Simulation summary

Si0.5Ge0.5(100)-(2×1):Cl (one Cl per dimer atom), etch step (*Si)GeCl3 + H(g) → *Si• + GeHCl3(g) (H• breaking the last Ge-Si back bond, from the Ge side; once the site has reacted with 2 Cl2), at a site with one Ge that starts bonded to Cl at 2.18, Cl at 2.18, Cl at 2.20, Cl at 2.77 and Si at 2.53 Å, whose 2.53 Å bond breaks, 1.22 nm² cell by rev-vdW-DF2//r2SCAN+rVV10 (remark: not checked against measurements; includes the strain of a crowded layer; may include the relief of strain in an etched pit; one random arrangement of the alloy; other bonds change too) => energy of the separated products relative to the separated reactants -3.47 eV